Calculated properties

TaTiWSi6 [Fmm2]
functional: rSCAN
ΔE<sub>f</sub>: -0.35 eV/atom

YScIn2N4 [Pmm2], -3% uniaxial strain along [001]
functional: PET-OMat-S+D3(BJ) (machine-learned potential)
cell volume per atom: 12.6 Å³ per atom

MoVN<sub>2</sub> [Amm2, No. 38]
functional: optB86b-vdW
density of states within about 0.2 eV of the Fermi energy: 0.491 states/eV per atom

Ta<sub>4</sub>C<sub>2</sub>PS [P-6m2, No. 187]
functional: GGA-PBEsol
density of states within about 0.2 eV of the Fermi energy: 0.368 states/eV per atom
isotropic shear modulus μ (Hill approximation): 125.8 GPa
Young's modulus (Voigt–Reuss–Hill average): 321.4 GPa
C11: 382.1 GPa
C12: 118.5 GPa
C13: 197.9 GPa

RuW<sub>5</sub> [Cmmm, No. 65]
functional: r2SCAN meta-GGA
λ<sub>ep</sub>: 0.841
mean free path of electrons at 300 K: 3.966 nm

ZnRh<sub>2</sub>Ti [P4/mmm, No. 123]
functional: DFT-LDA
density of states within about 0.2 eV of the Fermi energy: 0.298 states/eV per atom
average electron speed at the Fermi level: 2.589 10⁵ m/s

AlFe<sub>2</sub>Zr<sub>2</sub> [C2/m, No. 12]
functional: HSE06 hybrid DFT
calculated electronic band gap: 0.00 eV

ordered Ge<sub>0.25</sub>Sn<sub>0.5</sub>Si<sub>0.25</sub> [Cm, No. 8]
functional: r²SCAN+rVV10
remark: doubtful: it includes the strain energy of another functional's geometry
ΔE<sub>f</sub>: 0.21 eV/atom

ordered Mg<sub>0.8</sub>Zn<sub>0.2</sub>O [I4/mmm, No. 139], at 9 GPa
functional: HSE06 hybrid DFT
calculated E<sub>g</sub> (direct): 5.941 eV

indium phosphate [I-4, No. 82]
functional: GGA-PBEsol
electron effective mass m*: 0.61 m₀

CaGeF<sub>6</sub> [R-3m, No. 166]
functional: RPA@r²SCAN
ΔE<sub>f</sub>: -3.17 eV/atom

Zr2Zn2GaSn [P-6m2], on the lattice of Zr2Zn2GaAl
functional: GGA-PBEsol
ρ<sub>0</sub> × λ (∥ c): 8.515 10⁻¹⁶ Ω m²

Pt2CuAl6 [P-3m1]
functional: r²SCAN+SOC
density of states within about 0.2 eV of the Fermi energy: 0.330 states/eV per atom

RhLiSe<sub>2</sub> [R3m, No. 160]
functional: r2SCAN meta-GGA
harmonic mean of the directional hole effective masses: 1.684 m₀

ordered AlSb<sub>0.5</sub>As<sub>0.5</sub> [P4/mmm, No. 123], +2.4% uniaxial strain along [110]
functional: r2SCAN meta-GGA
calculated electronic band gap: 0.00 eV

ordered MgLaAuSi<sub>1.5</sub>Ge<sub>0.5</sub> [C2, No. 5]
functional: r2SCAN meta-GGA
crystallographic density D<sub>x</sub>: 7.190 g/cm³
mean nearest-neighbour (NN) spacing: 2.650 Å
cell length a: 6.088 Å
lattice parameter b: 10.92 Å
c lattice constant: 6.094 Å
angle between the a and c axes of the conventional cell: 90.52 degrees